Computed values

Crystal & Symmetry & Case & Theory & Remark & Result \\
\hline
trigonal Al2 C4 Ti1 W5 & P3m1, #156 & - & mBEEF & - & density of states within about 0.4 eV of the Fermi level 0.587 states/eV per atom \\
rhombohedral C1 Pb8 Si7 & R3m, #160 & keeping the Sn$_8$Si$_7$C lattice & r2SCAN meta-GGA & - & density of states within about 0.4 eV of the Fermi level 0.161 states/eV per atom \\
monoclinic Mo2 Nb1 Ta1 W8 & Cm, #8 & - & HSE06 hybrid DFT & - & density of states within about 0.4 eV of the Fermi level 0.338 states/eV per atom \\
LaAg2Au2 & Immm & - & optB86b-vdW & - & density of states within about 0.4 eV of the Fermi level 0.415 states/eV per atom \\
tetragonal Ba2 La1 N2 Nd1 & P4mm, #99 & - & HSE06 hybrid DFT & - & density of states within about 0.4 eV of the Fermi level 0.666 states/eV per atom; spin polarisation near the Fermi level 38.50 %; largest spin moment on one atom 2.829 μB \\
Au4Ca4Bi3Sb & P-43m & - & DFT (PBEsol) & - & density of states within about 0.4 eV of the Fermi level 0.132 states/eV per atom; shear modulus (Hill average) 28.89 GPa; Young's modulus (Hill average) 74.84 GPa; highest zone-centre vibration of the computed cell 194.2 cm⁻¹; energy of mixing from AuCaBi and AuCaSb in the F-43m structure 1.912 meV/atom; Poisson's ratio (Hill average) 0.295 \\
trigonal Ge3 Pb1 Si1 Sn7 & P3m1, #156 & - & DFT-LDA & - & density of states within about 0.4 eV of the Fermi level 0.093 states/eV per atom; energy of mixing from Sn7Ge3Si2 and Sn7Ge3Pb2 in the P3m1 structure 5.942 meV/atom \\
cubic Fe1 Sc1 & Pm-3m, #221 & - & MS0 & - & density of states within about 0.4 eV of the Fermi level 1.504 states/eV per atom; largest spin moment on one atom 0.000 μB \\
orthorhombic C2 Hf2 In2 Ti3 V1 & Fmmm, #69 & - & HSE06 hybrid DFT & - & density of states within about 0.4 eV of the Fermi level 0.493 states/eV per atom; highest zone-centre vibration of the computed cell 665.1 cm⁻¹ \\
monoclinic Mg1 Mo1 Se4 & P2/c, #13 & - & DFT-LDA & - & density of states within about 0.4 eV of the Fermi level 0.490 states/eV per atom \\
tetragonal Fe1 In3 & P4$_2$/mnm, #136 & keeping the RuIn$_3$ lattice & HSE06 hybrid DFT & - & density of states within about 0.4 eV of the Fermi level 0.324 states/eV per atom; spin polarisation near the Fermi level 15.35 %; largest spin moment on one atom 2.949 μB \\
Ba2AuAgAs2 & Amm2 & - & rMS-RPBEl & - & density of states within about 0.4 eV of the Fermi level 0.094 states/eV per atom \\
tetragonal F6 Nb1 V1 & I4/mmm, #139 & - & LDA+U & - & density of states within about 0.4 eV of the Fermi level 0.555 states/eV per atom; largest spin moment on one atom 2.502 μB \\
rhombohedral P1 Sn1 & R3m, #160 & - & rVV10 & doubtful: it relaxed to a cell whose proportions differ from the given one's by over 8% & density of states within about 0.4 eV of the Fermi level 0.120 states/eV per atom; highest zone-centre vibration of the computed cell 305.0 cm⁻¹ \\
Ga2SbBi & I-42d & - & r2SCAN meta-GGA & - & density of states within about 0.4 eV of the Fermi level 0.042 states/eV per atom \\
monoclinic Bi2 S3 Sb1 Sc6 & C2/m, #12 & - & r²SCAN+D3(BJ)-ATM+SOC & - & density of states within about 0.4 eV of the Fermi level 0.483 states/eV per atom \\